Task: estimate the PET-OMAD-S (machine-learned potential) result for LaYZn2In2 (P-3m1, #164).
Answer: bulk elastic modulus 62 GPa

Task: estimate the DFT-PBEsol result for GdGeO (C2/m, #12).
Answer: mean atomic volume 17.9 Å3/atom